Calculated properties

Crystal; Symmetry; Method; Result; measured
hexagonal barium monotelluride (BaTe); P6_3/mmc, no. 194; r2SCAN+rVV10 shifted to the HSE06 gap; "n⊥c (λ = 589 nm) 2.48; index of refraction along c at a wavelength of 589 nm 2.83"; "BaTe (Fm-3m): refractive index 2.379 (at 656 nm); BaTe (cubic, Fm-3m): refractive index 2.44 (at 589 nm, 298 K)"
monoclinic Li2Tl(CO3)(PO4); P2_1/m, no. 11; r2SCAN shifted to the HSE06 gap; "b-axis refractive index at 589 nm 1.69; refractive index n for 589 nm light polarised nearly normal to the b–c plane 1.73; index of refraction at 589 nm for light polarized 5° from the c-axis 1.80"; -
tetragonal LiHgPS4; I-4, no. 82; r2SCAN shifted to the HSE06 gap; "n⊥c (λ = 589 nm) 2.38; index of refraction along c at a wavelength of 589 nm 2.33"; -
InCrF3; C2/m; r2SCAN+U+rVV10 shifted to the HSE06 gap; "b-axis refractive index at 589 nm 2.43; index of refraction at 589 nm for light polarized 17° from the c-axis 1.88; principal refractive index at 589 nm (51° from a) 2.63"; -
HfTi2Pd4Sb4; I-42m; r2SCAN shifted to the HSE06 gap; "n⊥c (λ = 589 nm) 5.46; index of refraction along c at a wavelength of 589 nm 4.71"; -
tetragonal rubidium cadmium indium chloride (Rb2Cd2InCl7); I4/mmm, no. 139; r2SCAN+rVV10 shifted to the HSE06 gap; "n⊥c (λ = 589 nm) 1.84; index of refraction along c at a wavelength of 589 nm 1.85"; -
rhombohedral zirconium(II) bromide (ZrBr2); R3m, no. 160; r2SCAN+rVV10 shifted to the HSE06 gap; "n⊥c (λ = 589 nm) 5.11; index of refraction along c at a wavelength of 589 nm 2.64"; -
orthorhombic lanthanum indium gallium selenide (La2InGaSe5); Cmc2_1, no. 36; r2SCAN+rVV10 shifted to the HSE06 gap; "refractive index along the a axis at 589 nm 3.36; b-axis refractive index at 589 nm 3.17; index of refraction along c at a wavelength of 589 nm 3.18"; -
C12H2F8N2S4; P21/c; r2SCAN+rVV10 shifted to the HSE06 gap; "index of refraction at 589 nm for light polarized perpendicular to the ab-plane 1.86; b-axis refractive index at 589 nm 1.90; refractive index along the a axis at 589 nm 2.11"; -
rhombohedral PbMn3(CO3)4; R32, no. 155; r2SCAN+U shifted to the HSE06 gap; "n⊥c (λ = 589 nm) 1.89; index of refraction along c at a wavelength of 589 nm 1.68"; -
triclinic Na4MoO2N2; P-1, no. 2; r2SCAN shifted to the HSE06 gap; "n(589 nm) at 34° from the b axis 1.82; index of refraction at 589 nm for light polarized 31° from the c-axis 1.96; principal refractive index at 589 nm (52° from a) 2.12"; -
orthorhombic RaSbO2At; Cmcm, no. 63; r2SCAN+rVV10 shifted to the HSE06 gap; "refractive index along the a axis at 589 nm 2.20; b-axis refractive index at 589 nm 2.17; index of refraction along c at a wavelength of 589 nm 2.25"; -